According to LAK on r²SCAN geometries, a Zn atom (bonded to 4 O; 3.69 Å from the defect) at interstitial H (charge -1; as H on metal; nearest metals In at 1.7 Å, Zn at 2.3 Å, Ga at 3.0 Å, In at 3.4 Å and In at 3.4 Å) in amorphous In-Ga-Zn oxide (In:Ga:Zn = 2:1:1) (remark: such values missed their lab check; a learned potential made the glass; usually not the lowest form at this charge) has a quadrupole coupling C_Q of ⁶⁷Zn of -24.0 MHz.